- gaseous CoF(CO)2⁺, quartet, cation of: dicarbonylfluorocobalt: ωB97X-D3(BJ) distance between Co and F 1.716 angstrom, distance from central Co to ligand C 2.085 angstrom, ∠C–Co–C 114 deg, θ_min(C–Co–F) 116 deg, maximum bond angle θ(C-Co-F) 117 deg